DFT results

We ran r2SCAN+U+rVV10 on CuMnVO4 (Cmcm) and found that its bipolar splitting is 0.00 eV.
When Zr15VO32 (P1, no. 1) is calculated with r2SCAN+U, the bipolar splitting is 0.00 eV.
We ran HSE06 on CsCrV2O7 (P2/c, no. 13) and found that its bipolar splitting is 0.13 eV.